Calculated properties

MoNa5O5 in C2/m, No. 12 | r2SCAN+U | electrons per atom (filled shells, Mo 4d): 3.6 | band centre from the valence band top (filled shells, Mo 4d): -4.59 eV | electrons per atom (filled shells, O 2p): 5.1 | band centre from the valence band top (filled shells, O 2p): -3.02 eV
Sc3Cu2CsTe6 in C2/m, No. 12 | r2SCAN+rVV10 | electrons per atom (filled shells, Te 5s): 1.8 | band centre from the valence band top (filled shells, Te 5s): -11.46 eV | electrons per atom (filled shells, Te 5p): 4.7 | band centre from the valence band top (filled shells, Te 5p): -2.99 eV
Ca3BiBr3 in Pm-3m | r2SCAN+rVV10 | electrons per atom (filled shells, Bi 6s): 1.8 | band centre from the valence band top (filled shells, Bi 6s): -9.74 eV | electrons per atom (filled shells, Bi 6p): 5.1 | band centre from the valence band top (filled shells, Bi 6p): -0.95 eV | electrons per atom (filled shells, Br 4p): 5.8 | band centre from the valence band top (filled shells, Br 4p): -3.84 eV
C14H14Br2N4Pb in P2/c, No. 13 | r2SCAN+rVV10 | electrons per atom (filled shells, Pb 6s): 2.0 | band centre from the valence band top (filled shells, Pb 6s): -6.02 eV | electrons per atom (filled shells, Pb 6p): 1.1 | band centre from the valence band top (filled shells, Pb 6p): -2.44 eV | electrons per atom (filled shells, C 2p): 2.8 | band centre from the valence band top (filled shells, C 2p): -5.23 eV